{"formula": "monoclinic HfO2", "sg": "P2_1/c", "case": "Ba–Ta complex (Ba_{Hf}–Ta_{Hf}), charge -2, spin 1/2, about C1 symmetry, nucleus: Hf with 7 O at 2.04 to 2.24 Å, 4.02 Å from the atom with the most spin", "xc": "DD-PBE0 on HSE06 geometries", "remark": "hardly checked against measurements for such a metal; the isotropic part lacks core polarization", "¹⁷⁷Hf isotropic hyperfine parameter a_iso [MHz]": 5.77, "¹⁷⁷Hf anisotropic hyperfine parameter b (A∥ = a + 2b) [MHz]": 0.47}